Computed values

formula & symmetry & case & method & result \\
\hline
ordered PbZr$_{0.5}$Ti$_{0.5}$O$_{3}$ & Pmm2 & - & GGA-PBE & largest Zr–ligand distance in the first coordination shell 2.126 Å \\
ordered Co$_{2}$Hf$_{0.5}$Zr$_{0.5}$Si$_{2}$ & Cmmm & at 5 GPa & GGA-PBE & largest Zr–ligand distance in the first coordination shell 3.031 Å; relative change in volume ΔV/V$_{0}$ -2.477 % \\